Q: What does G0W0@r2SCAN, before the exciton give for ZrGe2O6 (No. 162)?
A: The calculated G₀W₀ quasiparticle gap (excitonic effects neglected) is 5.89 eV.